First-principles data

Compound & Symmetry & System & Method & Remark & Result & experimental value \\
\hline
(111) face-centered cubic Ag surface & - & 16.4 Å thick & GGA-PBEsol & - & electronic density of states near the Fermi level (within about 0.2 eV) 0.283 states/eV per atom & - \\
(001) LaB$_{12}$ surface & #225 & 7.6 Å thick & GGA-PBE & - & electronic density of states near the Fermi level (within about 0.2 eV) 0.417 states/eV per atom & - \\
Zr$_2$NbN$_3$ & #71 & - & GGA-PBE & - & electronic density of states near the Fermi level (within about 0.2 eV) 0.360 states/eV per atom & - \\
CoCuAl2 & P4/mmm & (110) surface, 4.0 Å film & GGA-PBEsol & - & electronic density of states near the Fermi level (within about 0.2 eV) 0.687 states/eV per atom; spin polarization around the Fermi energy -30.50 %; maximum local spin moment 0.561 μ_B & - \\
(010) Sr2PdZnSi6 surface & Cm & 4.4 Å film & GGA-PBE & doubtful & electronic density of states near the Fermi level (within about 0.2 eV) 0.547 states/eV per atom & - \\
HfTe$_2$ & #164 & two-dimensional structure, 1L & PBE+D3(BJ) & - & electronic density of states near the Fermi level (within about 0.2 eV) 0.289 states/eV per atom & - \\
ordered Hf$_{0.5}$Zr$_{0.5}$Si & - & (001) slab, about 12 Å thick, orientation given in the ordered crystal's axes, with scandium in place of the outermost zirconium & r²SCAN & - & electronic density of states near the Fermi level (within about 0.2 eV) 0.542 states/eV per atom & - \\
(001) rock salt AlAs surface & - & 7.9 Å thick & MS2 & - & electronic density of states near the Fermi level (within about 0.2 eV) 0.511 states/eV per atom & - \\
(110) Nb surface & #229 & 14.0 Å thick & r²SCAN & - & electronic density of states near the Fermi level (within about 0.2 eV) 1.357 states/eV per atom & - \\
(110) L21 VMn$_2$Al surface & - & 10.1 Å thick & GGA-PBE & doubtful & electronic density of states near the Fermi level (within about 0.2 eV) 0.867 states/eV per atom; spin polarization around the Fermi energy -39.83 %; maximum local spin moment 2.448 μ_B & - \\
SbNbSe4 & P2/m & - & GGA-PBE & - & electronic density of states near the Fermi level (within about 0.2 eV) 0.208 states/eV per atom & - \\
PdAs$_2$ & - & (001) slab, around 9 angstroms thick, outermost arsenic swapped out for phosphorus & r²SCAN & - & electronic density of states near the Fermi level (within about 0.2 eV) 0.260 states/eV per atom & - \\
NiPt & R-3m & (10-10) surface, 6.2 Å film & GGA-PBEsol & - & electronic density of states near the Fermi level (within about 0.2 eV) 1.671 states/eV per atom; spin polarization around the Fermi energy -54.88 %; maximum local spin moment 0.840 μ_B & - \\
(11$\bar{2}$0) Nb$_2$C surface & #164 & 4.7 Å thick & GGA-PBE & - & electronic density of states near the Fermi level (within about 0.2 eV) 0.873 states/eV per atom & - \\
L11 PtCo & - & - & GGA-PBEsol & - & electronic density of states near the Fermi level (within about 0.2 eV) 1.097 states/eV per atom; average v$_F$ 3.816 10⁵ m/s; spin polarization around the Fermi energy -65.79 %; maximum local spin moment 1.944 μ_B & PtCo (CuAuI type, P4/mmm): ordered moment = 1.6 μB (for Co, ordered) \\
(001) rock salt TiN surface & #225 & 8.4 Å thick & BLYP & - & electronic density of states near the Fermi level (within about 0.2 eV) 0.542 states/eV per atom & - \\
(110) TiNbRu$_2$ surface & #123 & 8.6 Å thick & GGA-PBE & doubtful & electronic density of states near the Fermi level (within about 0.2 eV) 0.763 states/eV per atom & - \\
VPtNi & #15 & - & WC & - & electronic density of states near the Fermi level (within about 0.2 eV) 0.773 states/eV per atom & - \\
(100) PtPdGeSi surface & #31 & 3.6 Å thick & r²SCAN & - & electronic density of states near the Fermi level (within about 0.2 eV) 0.529 states/eV per atom & - \\
(001) CaBi$_2$ surface & #63 & 4.5 Å thick & PBEsol+D3(BJ) & doubtful & electronic density of states near the Fermi level (within about 0.2 eV) 0.884 states/eV per atom & - \\
NbCd$_3$ & - & (111) slab, around 12 angstroms thick, outermost cadmium swapped out for silver & GGA-PBE & - & electronic density of states near the Fermi level (within about 0.2 eV) 0.750 states/eV per atom & - \\
(11$\bar{2}$0) alpha-Zr surface & #194 & 6.5 Å thick & r²SCAN & doubtful & electronic density of states near the Fermi level (within about 0.2 eV) 1.012 states/eV per atom & - \\
VOCl & #59 & two-dimensional structure, 1L & DFT-LDA & - & electronic density of states near the Fermi level (within about 0.2 eV) 0.907 states/eV per atom; spin polarization around the Fermi energy 100 %; maximum local spin moment 1.482 μ_B & - \\
(111) fcc Cu surface & - & 8.4 Å thick & rSCAN & - & electronic density of states near the Fermi level (within about 0.2 eV) 0.318 states/eV per atom & - \\
(100) NbWCr$_2$N$_2$ surface & #129 & 6.0 Å thick & GGA-PBE & doubtful & electronic density of states near the Fermi level (within about 0.2 eV) 0.659 states/eV per atom & - \\
(100) HfZrCN surface & #31 & 4.8 Å thick & GGA-PBE & - & electronic density of states near the Fermi level (within about 0.2 eV) 0.586 states/eV per atom & - \\
(110) Hf$_3$AlN surface & #63 & 6.3 Å thick & RPBE & - & electronic density of states near the Fermi level (within about 0.2 eV) 0.951 states/eV per atom & - \\
(001) bcc In surface & - & 17.1 Å thick & r²SCAN & - & electronic density of states near the Fermi level (within about 0.2 eV) 0.453 states/eV per atom & - \\
ZrCrCN & P3m1 & - & GGA-PBEsol & - & electronic density of states near the Fermi level (within about 0.2 eV) 0.766 states/eV per atom; average v$_F$ 2.354 10⁵ m/s; spin polarization around the Fermi energy 60.99 %; maximum local spin moment 1.397 μ_B & - \\
(110) beta-La surface & - & 10.9 Å thick & RPBE & - & electronic density of states near the Fermi level (within about 0.2 eV) 1.389 states/eV per atom & - \\
Mo2GeSi3 & Amm2 & - & GGA-PBE & doubtful & electronic density of states near the Fermi level (within about 0.2 eV) 0.095 states/eV per atom & - \\
Ba2Ca5 & C2/m & (100) surface, 6.6 Å film & DFT-LDA & - & electronic density of states near the Fermi level (within about 0.2 eV) 1.300 states/eV per atom & - \\